1. Zn9Ge8Ta2O30 (space group R3): NEVPT2 position of the ³T_2(³F) band of Ni²⁺ 1.23 eV, Ni²⁺ ³A_2 → ³T_1(F) transition energy 2.06 eV, Ni(II) ³T1(P) d–d band energy 3.60 eV
2. MgPdTeO6 (space group P-31c): NEVPT2 position of the ³T_2(³F) band of Ni²⁺ 0.78 eV, Ni²⁺ ³A_2 → ³T_1(F) transition energy 1.34 eV, Ni(II) ³T1(P) d–d band energy 3.04 eV
3. MgSO4 (space group Cmcm): NEVPT2 position of the ³T_2(³F) band of Ni²⁺ 0.81 eV, Ni²⁺ ³A_2 → ³T_1(F) transition energy 1.43 eV, Ni(II) ³T1(P) d–d band energy 3.11 eV
4. Zn38PdO40 (space group P3m1): NEVPT2 position of the ³T_2(³F) band of Ni²⁺ 0.86 eV, Ni²⁺ ³A_2 → ³T_1(F) transition energy 1.47 eV, Ni(II) ³T1(P) d–d band energy 3.12 eV
5. MgTa2O6 (space group P321): NEVPT2 position of the ³T_2(³F) band of Ni²⁺ 0.75 eV, Ni²⁺ ³A_2 → ³T_1(F) transition energy 1.29 eV, Ni(II) ³T1(P) d–d band energy 2.99 eV
6. ZnPtTeO6 (space group P312): NEVPT2 position of the ³T_2(³F) band of Ni²⁺ 0.77 eV, Ni²⁺ ³A_2 → ³T_1(F) transition energy 1.32 eV, Ni(II) ³T1(P) d–d band energy 3.02 eV
7. ZnTa2O6 (space group P321): NEVPT2 position of the ³T_2(³F) band of Ni²⁺ 0.74 eV, Ni²⁺ ³A_2 → ³T_1(F) transition energy 1.28 eV, Ni(II) ³T1(P) d–d band energy 2.99 eV